Simulation summary

Q: What does r2SCAN+rVV10 give for the band of the symmetric Mo-O stretch of O bonded to Mo (one mode per cell) at the reacting site after the step O-H* + MoO2Cl2 → O-MoO2Cl* + HCl on AlN(10-10), with one OH on each top Al and one H on each top N (0.9 nm² cell) (remark: the product may have lower forms)?
A: The harmonic vibrational frequency is 1009 cm-1 and the harmonic frequency of the deuterated isotopologue (D replacing H) is 1008 cm-1.

Q: What does rev-vdW-DF2 give for the band of the rock of CH2 bonded to Al and C (mixed with the Al-C stretch of CH2 bonded to Al and C; the lower in wavenumber of 2 such; one mode per cell) at the reacting site after the step O-H* + AlEt3 → O-AlEt2* + C2H6 on hydroxylated monoclinic HfO2(-111), with 2.3 terminal OH and 2.3 bridging OH per nm² (1.3 nm² cell) (remark: such values missed their lab check in r2SCAN+rVV10; the product may have lower forms)?
A: The harmonic vibrational frequency is 539 cm-1.

Task: estimate the DFT (PBEsol) result for the band of the N-C stretch of CH2 bonded to C and N (mixed with the C-C stretch of CH3 bonded to C; the lower in wavenumber of 2 such; one mode per cell) at the reacting site after the step Si-H* + Hf(NEt2)4 → Si-Hf(NEt2)3* + HNEt2 on Si(100)-(2×1):H with one H bonded to each Si of every dimer (simulation cell of 1.2 nm²) (remark: the product may have lower forms).
Answer: harmonic vibrational frequency 858 cm-1

Q: What does r2SCAN meta-GGA give for a Ge substitutional on Y next to an Al substitutional on Y in cubic Y2O3 (charge +1, C1 symmetry, further mode above the host's phonon bands: the highest of 3, largest on an O with 1 Ge, 2 Y and 4 O as neighbours)?
A: The harmonic frequency is 698 cm-1.

Q: What does DFT (PBEsol) give for the band of the antisymmetric deformation of CH3 bonded to Si (6 modes per cell) at the reacting site before the step O-SiMe3* + AlCl3 → O-AlCl2* + SiMe3Cl (earlier: SiMe3(NMe2) binds at O-H and loses NMe2 as HNMe2) on α-cristobalite SiO2(101) slab bearing 4.9 single silanols (≡Si-OH) per square nanometer of surface (simulation cell of 1.6 nm²) (remark: such values missed their lab check in r2SCAN+rVV10)?
A: The ω_harm (intensity-weighted mean) is 1389 cm-1.

Q: What does r2SCAN+rVV10 give for the band of the bend of CH bonded to two C and two Mo (mixed with the bend of CH bonded to two C and Mo; C-C stretch of CH bonded to two C and Mo; the 3rd highest in wavenumber of 5 such; one mode per cell) at the reacting site after the step C5H5* → C5H4* + H* (earlier: Cp is adsorbed alone) on pristine Mo(110) (simulation cell of 1.1 nm²) (remark: such values missed their lab check in r2SCAN+rVV10; the product may have lower forms)?
A: The harmonic vibrational frequency is 1002 cm-1.

Task: estimate the rev-vdW-DF2 result for the band of the antisymmetric Cu-N stretch of N bonded to two C and two Cu (mixed with the skeletal bend at N bonded to two C and two Cu; one mode per cell) at the reacting site after the step SiMe3(NMe2) → SiMe3* + NMe2* on bare Cu(110) (1.1 nm² cell) (remark: such values missed their lab check in r2SCAN+rVV10; the product may have lower forms).
Answer: harmonic vibrational frequency 378 cm-1

Task: estimate the r2SCAN+rVV10 result for a gain peak (mostly the O-H stretch of OH bonded to two Al) in the infrared difference spectrum (after less before, reacting groups only, field normal to the surface, 20 cm-1 line width) of the step O-H* + RuCp2 → O-Ru(C5H5)* + CpH on hydroxylated α-Al2O3(0001), with 15.3 bridging OH per nm² (1.4 nm² cell) (remark: such values missed their lab check in r2SCAN+rVV10; the product may have lower forms).
Answer: harmonic vibrational frequency 3817 cm-1